GAM gives Pb substituting for Ga (next to 1 In and 3 Se) in InGaSe2 (space group P-6m2) (1 in 12) (remark: doubtful: it includes the strain energy of another functional's geometry) a substitutional energy of 1.06 eV.

PBEsol predicts that an yttrium substitutional on indium in Ni₃In (space group P6₃/mmc) (1 in 6) has a substitutional energy of -0.45 eV.

r2SCAN gives a tellurium substitutional on selenium (site 1 of 3) in a sheet of gallium(II) selenide (1 in 18) a substitutional energy of 0.52 eV.

HSE06 predicts that a hydrogen substitutional on oxygen (1-fold site) in silver(I) arsenate (space group R3c) (1 in 16) (remark: doubtful: it includes the strain energy of another functional's geometry) has a substitutional energy of 2.96 eV.

PBEsol predicts that a rhodium substitutional on iridium in MgIrP (space group P2₁/c) (1 in 8) has a substitutional energy of -0.39 eV.

r2SCAN gives a zinc substitutional on magnesium in MgIn₂SnAs₄ (space group I-42m) (1 in 4) a substitutional energy of 0.73 eV.

r2SCAN gives a tin substitutional on molybdenum in Ba₂YMoO₆ (space group Fm-3m) (1 in 4) a substitutional energy of 0.45 eV.

PET-OMat-S (machine-learned potential) gives an antimony substitutional on tin in GeSiCSn (space group Pmc2₁) (1 in 8) a substitutional energy of 0.67 eV.